According to Boltzmann equation in r2SCAN+rVV10, SnIrSe in P21/c (temperature: 300) has a mean lattice thermal conductivity at 300 K by the Boltzmann equation in r2SCAN of 15.56 W/(m K), a lattice thermal conductivity in its worst direction at 300 K by the Boltzmann equation in r2SCAN of 15.23 W/(m K), a ratio of the best direction's lattice thermal conductivity to the worst's at 300 K by the Boltzmann equation in r2SCAN of 1.03, a mean width of the phonons, as a share of their frequency, at 300 K by the Boltzmann equation in r2SCAN of 0.40 % and a share of the lattice thermal conductivity that is tunnelling between modes at 300 K by the Boltzmann equation in r2SCAN of 1.00 %.